Formula	Space group	Theory	Result
Bi2RhZr4	#140	r2SCAN	elastic constant (C11) 144 GPa; elastic constant (C12) 53.6 GPa; elastic constant (C13) 49.5 GPa; elastic constant (C33) 190 GPa; elastic constant (C44) 42.1 GPa; elastic constant (C66) 58.5 GPa
CuNbS3	#63	r2SCAN	states at the Fermi level 0.073 per eV per atom